Computed values

r²SCAN on PBEsol geometries predicts that Mg randomly substituted for Al in aluminium (Al) [Fm-3m] (5.8 for every 100 atomic sites of the perfect crystal) has a g(E_F), electronic density of states per atom at the Fermi level of 0.37 states/(eV atom).
r²SCAN on PBEsol geometries predicts that Cl randomly substituted for Si in dinickel silicide (Ni2Si) [Pnma] (Si-site fraction 19%, overall site fraction 6.2/100) (remark: many defects may have changed form on relaxing) has a g(E_F), electronic density of states per atom at the Fermi level of 0.47 states/(eV atom).
DFT-PBEsol predicts that F randomly substituted for Si in titanium monosilicide (TiSi) [Pnma] (Si-site fraction 12%, overall site fraction 6.2/100) (remark: many defects may have changed form on relaxing) has a g(E_F), electronic density of states per atom at the Fermi level of 0.48 states/(eV atom).
DFT-PBEsol gives Si randomly substituted for Al in rhodium aluminide (RhAl) [Pm-3m] (Al-site fraction 12%, overall site fraction 6.1/100) a g(E_F), electronic density of states per atom at the Fermi level of 0.48 states/(eV atom).
LDA on PBEsol geometries predicts that I randomly substituted for Rh in elemental rhodium (Rh) [Fm-3m] (2.9 for every 100 atomic sites of the perfect crystal) has a g(E_F), electronic density of states per atom at the Fermi level of 1.2 states/(eV atom).
RPBE on rescaled r²SCAN geometries gives a freestanding nanowire (growth direction [110], diameter 0.65 nm) of diplatinum silicide (Pt2Si) [I4/mmm] (Pt8Si4 per period, 12 atoms in total) (remark: partly reconstructed from the ideal cut) a broadened density of states at the Fermi level (E_F in the band gap) of 0.303 states/(eV atom).
r²SCAN on PBEsol geometries predicts that Ir randomly substituted for Mo in molybdenum (Mo) [Im-3m] (12.0 for every 100 atomic sites of the perfect crystal) has a g(E_F), electronic density of states per atom at the Fermi level of 0.72 states/(eV atom).
LDA on PBEsol geometries predicts that anti-site disordering in cobalt disilicide (CoSi2) [Fm-3m] (S = 0.89, where S = 1 is full order and S = 0 a random alloy, magnetic moments started ferromagnetic) has a g(E_F), electronic density of states per atom at the Fermi level of 0.35 states/(eV atom) and an E − E_perfect per atom of 0.080 eV/atom.
DFT-PBEsol predicts that Pd randomly substituted for Ni in nickel monoaluminide (NiAl) [Pm-3m] (Ni-site fraction 12%, overall site fraction 6.1/100) has a g(E_F), electronic density of states per atom at the Fermi level of 0.38 states/(eV atom).
DFT (r2SCAN) predicts that an isolated 1.47 nm thick (0001) slab of tantalum heminitride (Ta2N) [P-3m1] (atomic layers: 9, termination: Ta on N (both surfaces), as-cut outer layer spacing: 1.26 Å) has a g(E_F), electronic density of states per atom at the Fermi level of 0.310 states/(eV atom).
DFT (r2SCAN) predicts that a free-standing 1.08 nm diameter [2-1-10] nanowire of Ni2Al3 [P-3m1] (27 atoms per repeat, as Al16Ni11) has a g(E_F), electronic density of states per atom at the Fermi level of 0.431 states/(eV atom).
DFT (r2SCAN) gives a free-standing 0.21 nm thick (100) film of Mo2N [I41/amd] (1 atomic layer) (remark: magnetic here, unlike the bulk, perhaps spuriously) a g(E_F), electronic density of states per atom at the Fermi level of 0.909 states/(eV atom).